Calculated properties

La2YCu3O6 in C2/m, -1.5% biaxial strain in the (001) plane
functional: PBEsol
remark: doubtful
hole effective mass (harmonic mean over directions): 1.957 m0

Sr2MoO5 in I4mm, on the lattice of Ba2MoO5
functional: DD-r²SCANH
calculated energy gap: 6.42 eV

lithium niobate-type zinc metagermanate, at 1.5 gigapascals
functional: SCAN
calculated energy gap: 2.36 eV

MnFe8Ni3 in Pmmm
functional: PBEsol
DOS within ~0.4 eV of EF: 1.105 states/eV per atom
spin polarisation near the Fermi level: -30.42 %
G_Hill: 75.76 GPa
Hill Young's modulus EH: 201.1 GPa
maximum local spin moment: 2.885 μB
VRH Poisson's ratio: 0.327

NiCuAl₂ in P4/mmm, +2% (001) biaxial strain
functional: LDA
volume per atom: 12.1 Å3/atom

ordered Mg₀.₈Zn₀.₂Te in R3m
functional: HSE06
calculated direct gap Eg,dir: 2.583 eV

Bi₂Se₂Te in Pm
functional: LDA
G_Hill: 24.94 GPa
Hill Young's modulus EH: 62.42 GPa
VRH Poisson's ratio: 0.251

C2N2Se3 in Pnma
functional: HSE06+D3(BJ)
conduction-band effective mass: 0.70 m0

ScCu in Pm3̄m, with the lattice vectors of ScAg
functional: r²SCAN
remark: without LO-TO splitting
highest-frequency Γ mode without LO–TO splitting: 138 cm⁻¹

BaCuO₂ (barium cuprate) in Cmmm, under uniaxial strain of -0.8% in the [010] direction
functional: BEEF-vdW
volume per atom: 15.9 Å3/atom

Sr₃Zn₂Sn₂ in Immm, +3% biaxial (001) strain at constant perpendicular cell length
functional: r²SCAN
DOS within ~0.2 eV of EF: 0.368 states/eV per atom
energy relative to the unstrained structure: 14.52 meV per atom
mean biaxial stress (tension positive): 2.491 GPa

rhombohedral boron nitride
functional: LDA
conduction-band effective mass: 0.50 m0

Rb₂PdNiH₆ in P3̄m1
functional: HSE06
conduction-band effective mass: 0.31 m0

SnCd₃Se₄ in Pmmm
functional: r²SCAN
volume per atom: 24.0 Å3/atom

Si₂SO₃ in P1, P1 configuration, 42% heteroatomic pairs
functional: DSH
calculated energy gap: 7.52 eV

CoPt₂Pd₅ in I4/mmm, ferromagnetic (001) sheets with alternating magnetization
functional: BEEF-vdW
DOS within ~0.4 eV of EF: 1.459 states/eV per atom
maximum local spin moment: 2.149 μB